Simulation summary

Ag8Ir(BC4N4)7(CN)4 (P1) by r²SCAN → ρ 2.29 g cm⁻³, decomposition energy (negative if stable) 568 meV per atom, cohesive energy per atom 5.56 eV/atom